First-principles data

* In2AlP2As [P3m1]: GFN1-xTB (tight binding) isotropic shear modulus μ (Hill approximation) 21.70 GPa, Young's modulus E in the Hill approximation 58.39 GPa, elastic constant C11 93.47 GPa, elastic constant C12 51.35 GPa, elastic constant C13 42.39 GPa, elastic constant C33 107.5 GPa
* Mg5ZnS6 [P4/mmm]: DFT-r2SCAN isotropic shear modulus μ (Hill approximation) 56.62 GPa, Young's modulus E in the Hill approximation 138.1 GPa, elastic constant C11 159.6 GPa, elastic constant C12 37.97 GPa, elastic constant C13 48.13 GPa
* ordered Ge0.4Si0.6O2 [C2]: rigid-ion Morse (force field) isotropic shear modulus μ (Hill approximation) 25.80 GPa, Young's modulus E in the Hill approximation 68.30 GPa, Poisson's ratio (Hill) 0.324, longitudinal wave velocity of the polycrystalline aggregate 7.389 km/s, v_t (polycrystal) 3.775 km/s, Debye temperature from elastic wave velocities 437.7 K
* MgS [Fm-3m], using the MgSe cell parameters: DFT-PBEsol isotropic shear modulus μ (Hill approximation) 33.08 GPa, Young's modulus E in the Hill approximation 77.67 GPa, elastic constant C11 66.66 GPa, elastic constant C12 26.26 GPa, elastic constant C44 46.03 GPa